Calculated properties

Mo_Sc at the Σ5 (210)[001] STGB in L1₂ Al3Sc, one solute atom per 1.12 nm² by DFT-r2SCAN (remark: not checked against measurements) => energy of the solute at its most stable segregation site minus that on a substitutional site in bulk Al3Sc -0.42 eV